DFT results

Mg2ZrAgAuGa2 (P2/m, #10) was studied in PBEsol, where its theoretical band gap equals 0.00 eV.

Within TM, V6CrGa (Pm-3) is found to have a density of states within about 0.4 eV of the Fermi level of 1.080 states/eV per atom.

Within HSE06, Mo5Si3 (pentamolybdenum trisilicide) (C2/c, #15) is found to have a density of states within about 0.4 eV of the Fermi level of 0.495 states/eV per atom.

Within PBEsol, a (100) slab of Pd4Ag3Ga (I4/mmm, #139) (slab thickness = 10.4 Å) is found to have a surface energy of 1.40 J/m².

A two-dimensional crystal of Pt2Se3Te was studied in rVV10, where its electron affinity equals 5.04 eV.

Within vdW-DF-C09, Cu_Rh in Ir3Rh2 (I4/mmm, #139) (site fraction 1/10) (remark: doubtful: it includes the strain energy of another functional's geometry) is found to have a substitution energy of 0.56 eV.

Within r2SCAN, a (010) slab of Ti3Cu2Al4 (C2/m, #12) (slab thickness = 4.2 Å) is found to have a mean distance to the nearest neighbour of 2.611 Å, a distance between the film's outermost nuclei of 2.623 Å and a shortest distance between two atoms of 2.572 Å.

Within PBEsol, neutral S_Se in K2Li2SSe (P4mm, #99) (24-atom host supercell, chemical potentials taken from the elemental phases) is found to have a formation energy of -0.14 eV.

Within HSE06, Co_Ti (7-fold site) in Ti5Te4 (I4/m, #87) (site fraction 1/15) is found to have a density of states within about 0.4 eV of the Fermi level of 0.562 states/eV per atom.

A (001) slab of Ag8Zn2Ga (C2/m, #12) (slab thickness = 12.2 Å) was studied in PET-OMat-S (machine-learned potential), where its surface energy equals 0.88 J/m².

Within EV93, P_O in NaCl-type baria (site fraction 1/16) is found to have a net spin moment of the cell of 0.993 μB and a largest spin moment on one atom of 0.283 μB.

Within PBEsol, a (010) slab of Sr5CaO6 (C2/m, #12) (slab thickness = 16.1 Å) is found to have an ionization energy of 3.09 eV.

The (010) surface of Ti2GaSi3 (Amm2) (3.6 Å film) was studied in PBEsol, where its surface energy equals 2.19 J/m².

A (11-20) slab of SrAuAs (P-6m2, #187) (slab thickness = 8.8 Å) was studied in HSE12s, where its theoretical smallest direct gap equals 0.334 eV.

Within vdW-DF3-opt2, a (010) slab of YTaN2O (Pmc2_1, #26) (slab thickness = 12.2 Å) is found to have an ionization energy of 5.32 eV.

Within HSE06, Ge_As in In6P3As2Sb (P1, #1) (site fraction 1/6) is found to have a substitution energy of 1.74 eV.

Within PBEsol, Ba3Si2GeO9 (R-3m, #166) is found to have an electron effective mass of 0.39 electron masses.

As_Si in Ir2Si (Fm-3m, #225) (site fraction 1/8) was studied in LDA, where its density of states within about 0.4 eV of the Fermi level equals 0.749 states/eV per atom.

Within r2SCAN, a (101) slab of MoCr8 (I4/mmm, #139) (slab thickness = 8.1 Å) is found to have a work function of 4.09 eV.

Within HSE06, a (100) slab of InBiS2 (P2_1/m, #11) (slab thickness = 12.5 Å) is found to have a work function of 4.55 eV.

A (11-20) slab of CaMgAu2 (R-3m, #166) (slab thickness = 11.6 Å) was studied in r²SCAN+SOC, where its work function equals 3.59 eV.

Sc_Nb in D022 niobium trialuminide (I4/mmm, #139) (Sc doping level: 11.1%) was studied in WC, where its density of states within about 0.4 eV of the Fermi level equals 0.229 states/eV per atom.

Within HSE06, Ba substituting for La (next to 2 Ge and 1 In) in La4InGe (P21/m) (1 in 16) (remark: doubtful: it includes the strain energy of another functional's geometry) is found to have a substitution energy of 0.71 eV.

The (100) surface of Rb2MgCl2Br2 (I4/mmm) (12.5 Å film) was studied in r2SCAN, where its surface energy equals 0.24 J/m².

Neutral V_Sn (next to 3 S and 3 Se) in TaSn2S4Se2 (P1, #1) (36-atom simulation cell) was studied in HSE06+D3(BJ), where its density of states within about 0.4 eV of the Fermi level equals 0.031 states/eV per atom.

Si_C (site 2 of 2) in TiMoC2 (R3m, #160) (Si doping level: 12.5%) was studied in PBEsol, where its density of states within about 0.4 eV of the Fermi level equals 0.186 states/eV per atom.

A (010) slab of Ba2CaAg2S4 (C2/m, #12) (slab thickness = 8.1 Å) was studied in PBEsol, where its electron affinity equals 2.84 eV.

Neutral Al_Au (8-fold site) in YAu2Al4Si (P4/nmm, #129) (32-atom host supercell, chemical potentials taken from the elemental phases) was studied in r2SCAN, where its formation energy equals 2.60 eV.

Ba_Sr in SrMg4Ge3 (P4/mmm, #123) (site fraction 1/4) was studied in MACE-MPA-0 (machine-learned potential), where its substitution energy equals -0.12 eV.

Within PBEsol, Ga3AlIn2Sb3As3 (P1, #1) is found to have a mean distance from Al to its 4 nearest neighbours of 2.570 Å.

Neutral At_i in SrCoO6At (P312, #149) (27-atom simulation cell) was studied in r2SCAN, where its largest shift of a host atom equals 0.523 Å.

Within LDA, a (11-20) slab of SrNbO3 (R-3c, #167) (slab thickness = 5.7 Å) is found to have a work function of 2.56 eV.